According to HSE06, the H_i defect in Ag4HgGe2S7 (Cc) (remark: further charges may be stable) has a (+/-) defect level above the top of the valence band of 1.58 eV and a (+/-) defect level below the bottom of the conduction band of 0.05 eV.

According to r2SCAN with HSE06 band edges, the Sm_Y defect in YAl3N4 (Cm) (remark: 4f levels left out) has a (+/0) defect level above the top of the valence band of 0.37 eV and a (+/0) defect level below the bottom of the conduction band of 3.34 eV.

At the r2SCAN with HSE06 band edges level, the Ce_i defect in ceria (CeO2) (remark: further charges may be stable) shows a (4+/3+) defect level above the top of the valence band of 2.30 eV, a (4+/3+) defect level below the bottom of the conduction band of 1.21 eV, a (3+/2+) defect level above the top of the valence band of 2.41 eV and a (3+/2+) defect level below the bottom of the conduction band of 1.10 eV.

At the r2SCAN with HSE06 band edges level, the Ga_i defect in defect chalcopyrite ZnGa2S4 shows a (3+/+) defect level above the top of the valence band of 2.02 eV, a (3+/+) defect level below the bottom of the conduction band of 1.53 eV, a (+/0) defect level above the top of the valence band of 3.08 eV, a (+/0) defect level below the bottom of the conduction band of 0.46 eV, a (0/-) defect level above the top of the valence band of 3.24 eV and a (0/-) defect level below the bottom of the conduction band of 0.30 eV.

According to r2SCAN with HSE06 band edges, the Si_P defect in red ZnP2 (Wyckoff site 8b, x = 0.18, y = 0.7, z = 0.44) (remark: further charges may be stable) has a (0/-) defect level above the top of the valence band of 0.81 eV and a (0/-) defect level below the bottom of the conduction band of 1.34 eV.

At the r2SCAN with HSE06 band edges level, the V_O defect in Ca2HfO4 (Pbam) (Wyckoff site 4g, x = 0.23, y = 0.04, z = 0) (remark: further charges may be stable) shows a (2+/+) defect level above the top of the valence band of 3.11 eV, a (2+/+) defect level below the bottom of the conduction band of 2.36 eV, a (+/0) defect level above the top of the valence band of 4.04 eV and a (+/0) defect level below the bottom of the conduction band of 1.42 eV.

At the HSE06 level, the F_O defect in double perovskite Sr2YSbO6 (Wyck. 4e, frac. coords [0.19, 0.02, 0.27]) shows a (+/-) defect level above the top of the valence band of 4.26 eV and a (+/-) defect level below the bottom of the conduction band of 1.51 eV.

According to r2SCAN with HSE06 band edges, the V_Cd defect in K2CdO2 (Pbcn) has a (+/0) defect level above the top of the valence band of 0.86 eV, a (+/0) defect level below the bottom of the conduction band of 1.87 eV, a (-/2-) defect level above the top of the valence band of 1.85 eV and a (-/2-) defect level below the bottom of the conduction band of 0.88 eV.